Computed values

r2SCAN gives the (001) surface of Pt3Ag2 [C2/m] (13.5 Å film) a density of states within about 0.2 eV of the Fermi level of 0.757 states/eV per atom.